Computed values

Formula  Space group  Case  Functional  Remark  Result
Y6WO12  R-3  W on Y's site  r2SCAN with HSE06 band edges  -  E_ZPL (hole capture, initial charge +2) 3.37 eV; relaxation energy for hole capture in charge state +2 1.11 eV; mean energy of the phonons coupled to hole capture by a centre of charge +2 65 meV; Huang–Rhys factor S (lower bound, hole capture, q = +2) 17.1; classical barrier for nonradiative hole capture in charge state +2 1.15 eV; PL peak position for radiative hole capture by the +2 charge state 2.26 eV
Sr2AlMoO6  I4/mmm  -  r2SCAN+U  -  rms displacement of O along c at 298 K 0.085 Å; root-mean-square displacement of oxygen perpendicular to the c axis at 298 K 0.084 Å
defect chalcopyrite HgAl2Se4  -  -  r2SCAN  -  principal EFG component Vzz at the Hg site 6.11 ×10²¹ V/m²; electric field gradient asymmetry η at the mercury nucleus 0.00; abs(CQ) for Hg 57.2 MHz; position of the highest-frequency peak in the mercury NQR spectrum 28.6 MHz
Fe4Ni15Ir  P4/mmm  -  r2SCAN+SOC  -  magnetocrystalline anisotropy K -3.13 MJ/m³; E_MCA -0.23 meV per magnetic atom
R-Nb2O5  C2/m  Ta substituting for Nb, in the growth environment that most promotes this defect  r2SCAN with HSE06 band edges  -  formation energy (charge +4, Fermi level at VBM) -2.32 eV; formation energy (charge +3, Fermi level at VBM) -2.66 eV; formation energy (charge 0, Fermi level at VBM) 0.10 eV
Fe3CoAl4  P4/mmm  -  r2SCAN+SOC  -  m_orb(Co) for M ∥ c 0.025 Bohr magnetons; orbital magnetic moment of cobalt with spins along the a axis 0.030 Bohr magnetons
La2CoPt3Si4  P-4m2  -  r2SCAN  -  electric field gradient asymmetry η at the lanthanum nucleus 0.11
Bi4Te3Se3  Cm  hole carriers  r2SCAN+SOC  The undoped crystal's own electrons and holes change the coefficient by 10 μV/K or more up to 10¹⁸ per cm³ at 300 K, up to 10¹⁹ at 600 K and up to 10²⁰ at 900 K, and the second set's often at heavier doping and lower temperature too. Those values, of which some even have their sign reversed, hang on the gap, and on giving electrons and holes the same relaxation time. r2SCAN usually makes a gap too narrow. HSE06 gives these bands a gap of 0.21 eV  S at carrier concentration 1e+18 cm⁻³ and T = 600 K 12 μV/K; S at carrier concentration 1e+21 cm⁻³ and T = 600 K 67 μV/K
K4ZnP2  R-3m  -  HSE06+SOC  -  Seebeck coefficient S of the undoped material at 900 K -836 μV/K
LaYAu  P4/nmm  -  r2SCAN  -  principal EFG component Vzz at the La site -0.23 ×10²¹ V/m²; abs(CQ) for La 1.16 MHz; position of the highest-frequency peak in the lanthanum NQR spectrum 0.248 MHz
Ba2Ag3AuSb4  P-4m2  -  r2SCAN+rVV10  -  abs(CQ) for Au 34.1 MHz; position of the highest-frequency peak in the gold NQR spectrum 17.0 MHz
Ba3HfF10  Cmcm  Hf-on-Ba antisite, growth environment most conducive to this defect, lattice site 4c (0, 0.11, 0.25)  r2SCAN with HSE06 band edges  -  ΔHf (EF = E_VBM + Eg/2) -2.40 eV
Y2CoFeO6  C2/m  -  r2SCAN+U  -  energy separation between the spin-up and spin-down valence band maxima 0.34 eV; opposite-spin conduction band edge above the CBM 0.54 eV
V3Cr2Al2  R-3m  -  r2SCAN  -  stiffness constant D in the magnon dispersion E = Dq² 4640 meV Å²; exchange stiffness constant 24 pJ/m
Ca5AuGa4  P4/mmm  -  r2SCAN  -  principal EFG component Vzz at the Au site -3.99 ×10²¹ V/m²; electric field gradient asymmetry η at the gold nucleus 0.00; abs(CQ) for Au 52.7 MHz; position of the highest-frequency peak in the gold NQR spectrum 26.4 MHz
Ta3P6TeO24  R3  -  r2SCAN  -  rms vibrational amplitude of tantalum along a single axis at T = 0 K 0.029 Å; rms vibrational amplitude of phosphorus along a single axis at T = 0 K 0.041 Å; rms vibrational amplitude of tellurium along a single axis at T = 0 K 0.035 Å; rms vibrational amplitude of oxygen along a single axis at T = 0 K 0.065 Å
InAsTe3  P21/m  holes  HSE06+SOC  -  S at carrier concentration 1e+19 cm⁻³ and T = 600 K 0 μV/K
V6Cr5Ni  Immm  -  r2SCAN+SOC  -  orbital magnetic moment of nickel with spins along the b axis 0.011 Bohr magnetons; m_orb(Ni) for M ∥ c 0.016 Bohr magnetons
ZrTi2Ir2In3  Amm2  -  r2SCAN  -  principal EFG component Vzz at the Ir site 15.9 ×10²¹ V/m²; electric field gradient asymmetry η at the iridium nucleus 0.28; abs(CQ) for Ir 315 MHz; position of the highest-frequency peak in the iridium NQR spectrum 159 MHz
Na3AsS3  P213  Gd substituting for Na, at (0.82, 0.82, 0.82) on Wyckoff site 4a, growth optimized to form this defect  r2SCAN with HSE06 band edges  further charges may be stable  ΔHf (EF = E_VBM + Eg/2) 2.15 eV
BaAgAu2Zn2  P-3m1  Au-197 Mossbauer data  r2SCAN  -  quadrupole splitting ΔEQ of Au 1.91 mm/s; principal EFG component Vzz at the Au site 18.0 ×10²¹ V/m²; electric field gradient asymmetry η at the gold nucleus 0.00
Pm-3m Ti3InN(110) on R-3m LaSb5O12(10-14)  -  -  r2SCAN+rVV10  -  interfacial dipole energy -1.90 eV
NaGaO2  Pna21  Mg on Ga's site, in the growth that favours it most  r2SCAN with HSE06 band edges  further charges may be stable  ΔHf (EF = E_VBM + Eg/2) 1.16 eV
Y2IrGe6  Cmce  -  r2SCAN  -  principal EFG component Vzz at the Ir site -11.7 ×10²¹ V/m²; electric field gradient asymmetry η at the iridium nucleus 0.46; abs(CQ) for Ir 231 MHz; position of the highest-frequency peak in the iridium NQR spectrum 119 MHz
orthorhombic SiB3 (010)/tetragonal Ba2CaWO6 (112) junction  -  -  r2SCAN+rVV10 with HSE06 band edges  this method missed its lab check  conduction-band offset (film minus the substrate) -0.04 eV
amorphous HfSiO4  -  interstitial Au, mean over sites  HSE06  this method failed its lab check; a learned potential made the glass  (1+/1−) charge transition level above the VBM 3.33 eV; (1+/1−) charge transition level below the CBM 2.61 eV
YPt4Au  F-43m  -  r2SCAN  -  principal EFG component Vzz at the Pt site -17.3 ×10²¹ V/m²; electric field gradient asymmetry η at the platinum nucleus 0.00; principal EFG component Vzz at the Au site 0.00 ×10²¹ V/m²
V2MoPd9  P4/mmm  -  r2SCAN+SOC  -  magnetocrystalline anisotropy K 0.35 MJ/m³; E_MCA 0.13 meV per magnetic atom
Sr2SnIrO6  P21/c  -  r2SCAN shifted to the HSE06 gap  -  589 nm absorption coefficient due to k-conserving transitions 32 per μm
orthorhombic PdF4 (110)/tetragonal TlInSe2 (110) junction  -  -  r2SCAN+rVV10 with HSE06 band edges  this method missed its lab check  conduction-band offset (film minus the substrate) -0.14 eV
Rb2Au2P2S6  C2/m  -  r2SCAN+rVV10  -  abs(CQ) for Au 692 MHz; position of the highest-frequency peak in the gold NQR spectrum 346 MHz
Y4IrSe2  Cmcm  -  r2SCAN+rVV10  -  principal EFG component Vzz at the Ir site -31.2 ×10²¹ V/m²; electric field gradient asymmetry η at the iridium nucleus 0.60; abs(CQ) for Ir 616 MHz; position of the highest-frequency peak in the iridium NQR spectrum 326 MHz; principal EFG component Vzz at the Se site 1.50 ×10²¹ V/m²; electric field gradient asymmetry η at the selenium nucleus 0.93